- OH-terminated α-cristobalite SiO2(101) with 4.9 single Si-OH groups per nm², band of the O-H stretch of weakly hydrogen-bonded OH bonded to Si (2 modes per cell) at the reacting site before the step O-H* + HfCl4 → O-HfCl3* + HCl, 1.6 nm² cell: GGA-PBEsol average length of the bonds undergoing the stretching vibration 0.985 angstrom
- Cl-covered Si(001)-2×1, band of the antisymmetric Ge-H stretch of GeH3 bonded to Ge (2 modes per cell) at the reacting site after the step GeH4(g) + Cl* → GeH3* + HCl(g) (at a surface Ge atom next to Si), 2.4 nm² cell: r2SCAN+rVV10 (remark: the product may have lower forms) average length of the bonds undergoing the stretching vibration 1.522 angstrom, Cartesian interatomic force constant along the bond 16.4 eV/Å²
- H-covered In0.5Ga0.5P(001)-2×2, band of the antisymmetric P-H stretch of PH2 bonded to P (one mode per cell) at the reacting site after the step PH3(g) + H* → PH2* + H2(g) (at a surface P atom; with one H on each dimer), 1.3 nm² cell: rev-vdW-DF2 (remark: the product may have lower forms) average length of the bonds undergoing the stretching vibration 1.434 angstrom
- hydroxylated monoclinic ZrO2(-111), with 4.5 bridging OH per nm², band of the antisymmetric C-H stretch of CH3 bonded to Si (6 modes per cell) at the reacting site after the step O-H* + SiMe3(NMe2) → O-SiMe3* + HNMe2, 1.3 nm² cell: rev-vdW-DF2 (remark: the product may have lower forms) average length of the bonds undergoing the stretching vibration 1.103 angstrom